First-principles data

L12 NbRu3 (space group Pm-3m), +2.4% uniaxial strain along [110], other dimensions held / r²SCAN / mean distance to the nearest neighbour: 2.740 Å / shortest distance from Nb to its first shell of neighbours: 2.740 Å / longest distance from Nb to its first shell of neighbours: 2.806 Å
AlPS$_2$Se$_2$ (space group P1) / MACE-MPA-0 (machine-learned potential) / lowest optical phonon at the zone centre (negative if imaginary): 65.00 cm⁻¹
Hf$_2$NbAl (space group Cmcm), -3% uniaxial strain along [001] / r²SCAN / volume: 19 Å³ per atom
magnesium metavanadate (MgV$_2$O$_6$) (space group C2/m) / GGA-PBEsol / median energy of the optical transitions: 5.676 eV
NaBiW$_2$S$_8$ (space group C2/m) / HSE / volume: 24 Å³ per atom
TaWIr$_3$Co$_3$ (space group Amm2) / GGA-PBEsol / net moment: 0.0 μB per atom
MgPt$_8$ (space group I4/mmm) / MACE-MPA-0 (machine-learned potential) / shear modulus (Hill average): 70.64 GPa / Young's modulus (Hill average): 191.5 GPa / elastic constant C11: 327.6 GPa / elastic constant C12: 151.6 GPa / elastic constant C13: 188.0 GPa / elastic constant C33: 277.6 GPa
Sn$_5$Se$_3$Te$_2$ (space group R-3m) / GGA-PBEsol / energy of formation: -0.4 eV per atom